First-principles data

With SevenNet-l3i5 (machine-learned potential), we obtain for Cr$_{3}$WSi$_{8}$ in C222 (remark: doubtful: the cell and its end members may not have kept one structure) an alloy formation enthalpy from the Fddd parent compounds CrSi$_{2}$ and WSi$_{2}$ of 24.71 meV atom⁻¹.

Calculations on CrW3Si8 in C222 with r²SCAN (remark: doubtful: the cell and its end members may not have kept one structure) yield an alloy formation enthalpy from the Fddd parent compounds CrSi$_{2}$ and WSi$_{2}$ of 14.47 meV atom⁻¹.